r2SCAN gives tetragonal Ti<sub>2</sub>NbAuC (P4/mmm, tetragonal) a Re ε<sub>r</sub> at 633 nm wavelength of 10 and an imaginary permittivity ε″ at 633 nm of 26.